underdense amorphous InGaZnO4 of density 4.75 g/cm³, In atom (bonded to 5 O; to 4 O without the defect; 2.79 Å from the defect) at interstitial H (charge -1; as a hydroxyl; nearest metals Ga at 2.4 Å, Zn at 2.6 Å, In at 2.8 Å, Zn at 3.3 Å and Zn at 3.4 Å)
functional: DFT (r2SCAN)
remark: not checked against measurements; a learned potential made the glass; metals trap two of the electrons, and in HSE06 such forms are almost never as stable as charge +1; includes a lasting rearrangement of the glass; without the cell's charged background, about 0.2 eV higher per unit of positive charge; with the core hole its sign may differ
In 1s binding energy shift in the initial-state approximation, relative to the In mean in the pristine film: 0.34 eV
initial-state contribution to the In 1s binding energy shift, referenced to the same atom with no defect present: -0.10 eV